With ωB97M-V/SMD//B3LYP-D4 with no outer waters, we obtain for [Sc(C3H2O4)2(H2O)2]⁻ in aqueous solution (octahedral, singlet, ligand bound by 4 carboxyl O; ligand, in any protonation state: malonate) a lowest Wiberg bond order from Sc to the ligand's carboxyl O of 0.46, a highest Wiberg bond order from Sc to the ligand's carboxyl O of 0.51, a lowest Wiberg bond order from Sc to water of 0.31 and a highest Wiberg bond order from Sc to water of 0.32.